At the PET-OMAD-S (machine-learned potential) level, CuAu-ordered InGaSb2 (space group P-4m2) shows a lowest optical phonon frequency at Γ (imaginary shown as negative) of 44.16 cm-1.

At the GFN1-xTB (tight binding) level, WSSe (space group P-6m2) (-2% biaxial strain in the (0001) plane) shows an atomic volume of 17.3 Å3/atom.

According to optB88-vdW, pyrite-type palladium diantimonide has a lowest optical phonon frequency at Γ (imaginary shown as negative) of 57.20 cm-1.

At the r2SCAN level, Sc2BiAlO6 (space group R3) shows a calculated energy band gap of 2.93 eV.